DFT results

Crystal, Space group, Case, Theory, Remark, Result
monoclinic HfO2, No. 14, "(Nb_Hf + In_Hf) complex, total magnetic moment 1 μB for q = -1 and 2 μB for q = -2, metastable configuration at q = -1", r2SCAN meta-GGA, the pair isn't bound at some charges; such energies were too low in their lab check, Franck-Condon photoionization energy for electron release from charge -2 1.41 eV
β-Si3N4, -, "(v_N + B_Si) complex, N site with Si coordination number 3 and average bond distance 1.73 Å, supercell moment 1 μB for charge -1, 0 μB for charge -2", r2SCAN meta-GGA, one charge is never the lowest (negative U); the pair isn't bound at some charges; such energies were too low in their lab check, "Franck-Condon photoionization energy for electron release from charge -2 2.92 eV; E_em^vert (h⁺ capture, initial q = -2) 2.07 eV"